Relaxed structures from a DFT study of a free-standing (001) film of 8 cation layers cut from α-PbO2-type (Pbcn) GeO2; indexed on a 4.3 × 5.3 × 4.8 Å cell, bare

They can include metastable forms, forms that only their symmetry keeps from distorting, and reference structures, such as a clean host or a free molecule. Many lattices were held, and may come from another functional. Learned potentials proposed many of the starting structures, and made any amorphous part.

A film (16 Ge and 32 O atoms), relaxed in r2SCAN+rVV10:
48
Lattice="4.3053 0 0 0 5.3237 0 0 0 32.8" pbc="T T F"
O 3.596 1.899 7.035
O 3.689 4.562 6.976
Ge 4.185 0.578 8.03
Ge 4.218 3.222 8.008
O 1.124 1.899 8.7
O 0.912 4.569 8.894
O 3.192 0.535 9.608
O 3.267 3.208 9.615
Ge 2.122 1.87 10.324
Ge 4.283 4.517 10.517
O 0.964 0.645 11.225
O 1.185 3.282 11.222
O 3.133 2.063 11.984
O 3.285 4.732 12.038
Ge 4.287 0.873 12.82
Ge 2.149 3.479 12.821
O 1.143 2.067 13.641
O 0.995 4.726 13.619
O 3.3 0.607 14.395
O 3.15 3.26 14.395
Ge 2.15 1.821 15.215
Ge 0.001 4.488 15.197
O 0.998 0.601 16.024
O 1.149 3.264 16.018
O 3.153 2.061 16.782
O 3.304 4.725 16.777
Ge 4.301 0.838 17.603
Ge 2.153 3.504 17.585
O 1.152 2.066 18.406
O 1.003 4.718 18.405
O 3.308 0.6 19.181
O 3.159 3.259 19.159
Ge 2.153 1.846 19.979
Ge 0.016 4.452 19.98
O 1.018 0.593 20.762
O 1.17 3.262 20.816
O 3.119 2.043 21.578
O 3.339 4.68 21.575
Ge 0.02 0.808 22.283
Ge 2.182 3.455 22.476
O 1.037 2.117 23.185
O 1.112 4.79 23.192
O 3.391 0.756 23.906
O 3.179 3.426 24.101
Ge 0.086 2.103 24.792
Ge 0.119 4.748 24.769
O 0.615 0.763 25.824
O 0.708 3.426 25.765

A film (16 Ge and 32 O atoms), relaxed in r2SCAN+rVV10:
48
Lattice="4.3053 0 0 0 5.3237 0 0 0 32.8" pbc="T T F"
O 3.543 4.549 7.023
O 3.456 1.887 7.078
Ge 4.044 0.565 8.075
Ge 4.077 3.209 8.053
O 0.984 1.887 8.743
O 0.772 4.557 8.937
O 3.052 0.522 9.651
O 3.126 3.195 9.658
Ge 1.981 1.857 10.368
Ge 4.143 4.504 10.56
O 0.824 0.631 11.268
O 1.045 3.269 11.265
O 2.994 2.05 12.026
O 3.145 4.72 12.081
Ge 4.148 0.86 12.863
Ge 2.011 3.466 12.862
O 1.005 2.054 13.683
O 0.857 4.712 13.66
O 3.162 0.595 14.437
O 3.013 3.247 14.436
Ge 4.171 4.473 15.238
Ge 2.012 1.811 15.256
O 0.861 0.589 16.061
O 1.014 3.253 16.063
O 3.016 2.051 16.823
O 3.168 4.712 16.816
Ge 4.162 0.827 17.635
Ge 2.02 3.493 17.635
O 1.01 2.052 18.442
O 0.865 4.714 18.443
O 3.159 0.583 19.21
O 3.021 3.246 19.211
Ge 1.995 1.807 20.016
Ge 4.185 4.469 20.017
O 0.845 0.597 20.829
O 1.031 3.259 20.829
O 2.972 2.006 21.617
O 3.21 4.668 21.618
Ge 4.127 0.805 22.419
Ge 2.056 3.466 22.418
O 0.864 2.147 23.17
O 1.014 4.809 23.17
O 3.357 0.591 24.113
O 2.826 3.253 24.112
Ge 1.552 2.259 24.851
Ge 0.327 4.921 24.851
O 1.269 0.811 25.777
O 0.609 3.473 25.776
